First-principles data

PBEsol predicts that silver indium tin antimonide (Ag<sub>4</sub>In<sub>3</sub>Sn<sub>2</sub>Sb) (P3m1) has a ΔE<sub>f</sub> of 0.01 eV/atom.
AM05 gives intermetallic NbRuCu (I4mm) a ΔE<sub>f</sub> of -0.04 eV/atom.
LDA predicts that RbInBiH (P3m1) has a ΔE<sub>f</sub> of -0.29 eV/atom.
MACE-MPA-0 (machine-learned potential) predicts that Hf<sub>4</sub>C<sub>2</sub>AsS (P-6m2) has a ΔE<sub>f</sub> of -1.19 eV/atom.
HSE06 gives intermetallic Ti<sub>2</sub>Au<sub>2</sub>AlIn (P-4m2) a ΔE<sub>f</sub> of -0.38 eV/atom.
MACE-MPA-0 (machine-learned potential) predicts that MoAl3 (P63/mmc) has a ΔE<sub>f</sub> of -0.19 eV/atom.
PBEsol predicts that Hf<sub>3</sub>WSi<sub>2</sub>C<sub>6</sub> (P3m1) has a ΔE<sub>f</sub> of 0.10 eV/atom.
LDA gives GeSnSeTe (P6<sub>3</sub>mc) (remark: doubtful: it includes the strain energy of another functional's geometry) a ΔE<sub>f</sub> of -0.02 eV/atom.